TaPd9Ga2 in P4/mmm, neutral Pd vacancy (site 4 of 4), 48-atom cell, from the pure elements by r2SCAN+SOC (remark: doubtful: it includes the strain energy of another functional's geometry) → ΔE_f 1.67 eV
Mn2Fe3Ni5 in P2/m, neutral Mn-on-Ni antisite (site 3 of 3), 30-atom cell, from the pure elements by GGA-PBEsol (remark: doubtful) → ΔE_f -0.34 eV
ZrAuCu₄ in F4̄3m, cubic, neutral Cu-on-Au antisite defect (Cu(Au)), 24-atom supercell, elemental reference states by r2SCAN+SOC → ΔE_f 0.98 eV
Rb₂KCoH₆ in Fm3̄m, cubic, neutral interstitial H (Hᵢ), 40-atom supercell, elemental reference states by BLYP (remark: doubtful: it includes the strain energy of another functional's geometry) → ΔE_f 1.62 eV
Mg2Cd2ZnTe5 in Cm, neutral Cu interstitial, 40-atom cell, from the pure elements by optB88-vdW (remark: doubtful: it includes the strain energy of another functional's geometry) → ΔE_f 2.20 eV
Ag₂CuInS₄ in I4̄, tetragonal, neutral missing Ag atom (V(Ag)) (site 2 of 2), 32-atom supercell, elemental reference states by MACE-MPA-0 (machine-learned potential) → ΔE_f 1.37 eV
Na₂TlSbI₆ in R3, rhombohedral, neutral missing I atom (V(I)) (site 2 of 2), 30-atom supercell, elemental reference states by AM05 (remark: doubtful: it includes the strain energy of another functional's geometry) → ΔE_f 1.77 eV
ordered Sn₀.₅Ge₂.₅C in P1, triclinic, neutral Ge-on-C antisite defect (Ge(C)) (next to 4 Ge), 32-atom supercell, elemental reference states by SevenNet-l3i5 (machine-learned potential) (remark: doubtful: it relaxed to a cell whose proportions differ from the given one's by over 8%) → ΔE_f -0.96 eV